Calculated properties

PbTi2HfO6 (space group Fm-3m, cubic), at 8 GPa by rMS-RPBEl (remark: doubtful) → electronic DOS in a window of about ±0.2 eV centered on the Fermi energy 0.392 states/eV per atom, max. atomic spin moment m_s 0.884 μ_B
Mg2Pb (space group Fm-3m) by WC+SOC (remark: doubtful) → electronic DOS in a window of about ±0.2 eV centered on the Fermi energy 0.149 states/eV per atom
PbSe (space group Pm-3m) by r2SCAN → electronic DOS in a window of about ±0.2 eV centered on the Fermi energy 0.365 states/eV per atom, mean Fermi speed 4.218 10⁵ m/s
MgZnMo2P4 (space group P-3m1) by LAK → electronic DOS in a window of about ±0.2 eV centered on the Fermi energy 0.120 states/eV per atom